Simulation summary

Crystal & Symmetry & System & Theory & min. optical phonon freq. at Γ (imag. as negative) [cm-1] & Direction-averaged optical dielectric constant & Directionally averaged long-wavelength refractive index \\
\hline
ordered KLiSe0.5Te0.5 & No. 99 & +2.4% uniaxial strain parallel to [110] & r2SCAN & 78.75 & 3.916 & 1.979 \\